Calculated properties

compound, system, functional, remark, optical permittivity along a, optical permittivity along b, optical permittivity along c
(111) superlattice composed of the perovskites CaTiO3 and CaHfO3, "2/2 cation-layer sequence, fully relaxed, Pc symmetry, pseudocubic axes in ascending order a ≤ b ≤ c", PBEsol on r2SCAN+rVV10 geometries, this method missed its lab check, 5.23, 5.27, 5.27
perovskite SrHfO3 with 1 Sr replaced by Cd in a supercell of 8 formula units, "P-4m2, stress-free, axes apc ≤ bpc ≤ cpc", LDA, the same calculation in PBEsol on the r2SCAN+rVV10 structure missed its lab check, 4.51, 4.51, 4.65
perovskite CaTiO3 with 1 La and 1 Na both substituting for Ca per 8 formula units, "min-energy config. found, stress = 0, SG Pm, axes apc ≤ bpc ≤ cpc", LDA, the same calculation in PBEsol on the r2SCAN+rVV10 structure missed its lab check, 6.32, 6.32, 6.20
zinc- and tantalum-doped TiO2 anatase (4 Zn and 8 Ta in place of titanium in 12 formula units), "most stable of the configurations tested, unstressed P-1 structure, axes as in ideal anatase with a ≤ b", LDA, the same calculation in PBEsol on the r2SCAN+rVV10 structure missed its lab check, 4.91, 5.03, 4.63
perovskite BaTiO3 with 1 Pb for Ba in 8 formula units, "stress-free, space group R3m, pseudocubic axes a ≤ b ≤ c", PBEsol, the same calculation in PBEsol on the r2SCAN+rVV10 structure missed its lab check, 6.19, 6.19, 6.19
"anatase TiO2:In,Cl (1 In replacing Ti, 1 Cl replacing O, 16-formula-unit cell)", "most stable configuration found, fully relaxed, Pm symmetry, ideal anatase axes, a ≤ b", PBEsol, the same calculation in PBEsol on the r2SCAN+rVV10 structure missed its lab check, 6.67, 6.40, 6.10
perovskite SrTiO3 with 6 Pb for Sr in 8 formula units, "one quasi-random cell, stress-free, space group P4mm, pseudocubic axes a ≤ b ≤ c", PBEsol, the same calculation in PBEsol on the r2SCAN+rVV10 structure missed its lab check, 7.07, 7.07, 6.47
"TiO2/SnO2 superlattice (anatase structure, (100) orientation)", "2 and 2 cation planes in turn, stress-free, space group Pmna, the ideal anatase cell's axes", LDA, the same calculation in PBEsol on the r2SCAN+rVV10 structure missed its lab check, 5.03, 4.98, 5.05
Ca-doped rock-salt BaO (4 Ca replacing Ba in 16 formula units), "one special quasirandom structure, stress-free, space group P1, pseudo-cubic axes ordered a ≤ b ≤ c", PBEsol on r2SCAN+rVV10 geometries, this method missed its lab check, 4.26, 4.25, 4.26
Bi/Sc co-doped BaTiO3 perovskite (1 Bi replacing Ba and 1 Sc replacing Ti per 8 f.u.), "1 SQS cell, unstressed, sp. gr. R3m, apc ≤ bpc ≤ cpc", LDA, the same calculation in PBEsol on the r2SCAN+rVV10 structure missed its lab check, 6.01, 6.01, 6.01
perovskite SrZrO3 with 1 Al and 1 Nb both substituting for Zr per 8 formula units, "most stable configuration found, fully relaxed, P-1 symmetry, pseudocubic a ≤ b ≤ c", PBEsol, the same calculation in PBEsol on the r2SCAN+rVV10 structure missed its lab check, 4.71, 4.71, 4.71
rocksalt MgO with 4 Y_Mg and 2 V_Mg per 16 f.u., "lowest-energy config. found, stress = 0, SG C2, pseudocubic a ≤ b ≤ c", LDA, the same calculation in PBEsol on the r2SCAN+rVV10 structure missed its lab check, 3.56, 3.60, 3.60
layered perovskite Sr4Ti3O10 (Ruddlesden-Popper type) with Zr occupying 2 of the Ti sites in every 2 formula units, "lowest-energy arrangement found, stress-free, space group P21/c, axes of the ideal Ruddlesden-Popper cell with a ≤ b", PBEsol on r2SCAN+rVV10 geometries, this method missed its lab check; the Ruddlesden-Popper cell can't hold tilts that may lower it, 5.22, 5.22, 5.10
(001) superlattice composed of the perovskites SrTiO3 and SrHfO3, "1:3 layering, zero stress, Pc, pc axes labelled a ≤ b", PBEsol on r2SCAN+rVV10 geometries, this method missed its lab check, 4.64, 4.64, 4.73
perovskite SrZrO3 with 4 Zr replaced by Hf in a supercell of 8 formula units, "1 SQS cell, unstressed, sp. gr. P-1, apc ≤ bpc ≤ cpc", LDA, the same calculation in PBEsol on the r2SCAN+rVV10 structure missed its lab check, 4.54, 4.58, 4.58
perovskite CaTiO3 with 6 Ba for Ca and 6 Zr for Ti in 8 formula units, "one quasi-random cell, stress-free, space group P1, pseudocubic axes a ≤ b ≤ c", PBEsol on r2SCAN+rVV10 geometries, this method missed its lab check, 5.12, 5.12, 4.95